Compound, Case, Theory, Remark, Result
gas-phase protolysis Ni(CH2CHCH2)Cp + HCl → NiCpCl + CH3CHCH2, -, r²SCAN-D4//ωB97X-D3(BJ), the same calculation in ωB97M-V missed its lab check on transition metals' reaction enthalpies, H(products) − H(reactants) at 298 K -35.5 kJ mol⁻¹
homogeneous gas reaction BCl₃ + SiCl₃ → BCl₂ + SiCl₄ (abstraction route), -, transition-state theory with Eckart tunneling on r²SCAN-D4//ωB97X-D3(BJ), -, "log10 k at 100 °C (high-pressure limit, k in cm³ molecule⁻¹ s⁻¹) -22.1; log10 k at 200 °C (high-pressure limit, k in cm³ molecule⁻¹ s⁻¹) -20.5; log10 k at 300 °C (high-pressure limit, k in cm³ molecule⁻¹ s⁻¹) -19.5; log10 k at 400 °C (high-pressure limit, k in cm³ molecule⁻¹ s⁻¹) -18.7"
α-cristobalite SiO2(101) with 4.9 F per nm², "surface Si atom (bonded to F and 3 O, and to N of the adsorbate; 1.2 Å below the adsorbate-free surface's top heavy atom) beside intact adsorbed pyridine, coverage 0.61 per nm²", r²SCAN+rVV10, -, interatomic distance between bonded Si and F atoms 1.60 angstrom; min. Si-O bond distance 1.64 angstrom; longest Si-O bond distance 1.69 angstrom; surface–adsorbate Si–N bond length 2.11 angstrom
"W/W via interface, bcc (110) on both sides, with 3.5 F atoms/nm² at the interface", "bottom-up layer sequence, 0° between close-packed rows", LAK + Landauer transport, the same calculation in r2SCAN missed its lab check on sharp joins of pure metals; an idealized interface, area-normalized resistance 0.828 fΩ m²; mean reflection coefficient for electrons 36.7 %; Landauer conductance per unit area 0.4426 ×10¹⁵ S/m²
borophosphosilicate glass with three B and two P to 14 Si (modelled as Si28B6P4O75), "reaction P-O + NH3 → P-NH2 + H-O of one molecule with one P-O bond, at one 1.58 Å bond picked as typical, with the attacked P bonded to 4 O, and the leaving O to 1 B and 1 P at an angle of 140° to the bond, at the transition state", r²SCAN+rVV10, the glass is a bond-switching model; other bonds change too, distance of the departing oxygen atom from the attacked phosphorus atom 2.46 angstrom; distance between the attacked P and the N of the molecule 1.75 angstrom; separation between the incoming molecule's N and the transferred H 1.06 angstrom; O···H distance (leaving atom to transferred atom) 2.10 angstrom
two-atom system of uncharged Ge and Rb in free space, "state: lowest found, energy reference: free atoms", scalar-relativistic ωB97M-V, not checked against measurements, V(r = 2.2 Å) 1.490 eV; V(r = 2.4 Å) 0.196 eV; V(r = 2.6 Å) -0.712 eV
a-InGaZnO (In:Ga:Zn = 5:1:3), "Zn atom (bonded to 4 O at 1.94 to 2.11 Å), pristine structure from quench run 3", LAK on r²SCAN geometries, such values missed their lab check; a learned potential made the glass, ⁶⁷Zn quadrupolar coupling constant C_Q 14.9 MHz
"hydroxylated α-Al2O3(0001), with 15.3 bridging OH per nm²", "Ru atom (in C8H8O2Ru; bonded to 6 C, and to O of the surface) of the adsorbed product of the step Ru(chd)(CO)3 → Ru(chd)(CO)2* + CO (chd = 1,3-cyclohexadiene), coverage 0.73 per nm²", r²SCAN on r²SCAN+rVV10 geometries, the product may have lower forms, "Q_Bader of Ru (ground state) 0.74 e; Bader charge on core-ionised Ru, counting the hole's positive charge 0.42 e; Bader electron gain ΔN of the adsorbate in response to core ionization (overestimates the transferred charge) 0.15"
"TiN(111) terminated by a full O overlayer where the next N plane would sit, with one H per three O", "reaction O-H* + MoO2Br2 → O-MoO2Br* + HBr, supercell area of 0.93 nm²", r²SCAN+rVV10, -, Bader charge of the reacting H atom at the transition state 0.34 e; Bader charge of the reacting Mo atom at the transition state 2.46 e; Bader charge of the reacting Br atom at the transition state -0.36 e
gaseous Ru(allyl)Br(CO)3, name: (allyl)bromotricarbonylruthenium, ωB97M-V without VV10//ωB97X-D3(BJ), -, total dipole moment 4.39 D
gas-phase reaction ZnH(NEt2) → ZnH2 + EtN=CHMe, -, transition-state theory on r²SCAN-D4//PBE0-D3(BJ), not checked against measurements, log10 of the high-pressure-limit rate constant in s⁻¹ at 200 °C -3.5; log10 of the high-pressure-limit rate constant in s⁻¹ at 300 °C -0.4; log10 of the high-pressure-limit rate constant in s⁻¹ at 400 °C 1.7
the reaction Ta(CO)2* → Ta(CO)* + CO* on Si-terminated TaSi2(10-12), -, harmonic transition-state theory on r²SCAN+rVV10//rev-vdW-DF2, "the same calculation in rev-vdW-DF2 missed its lab check on barriers; the barrier may be too low, as DFT didn't follow the whole path", log10 kf(200 °C) in s⁻¹ 6.4; log10 kf(300 °C) in s⁻¹ 7.4; log10 kf(400 °C) in s⁻¹ 8.1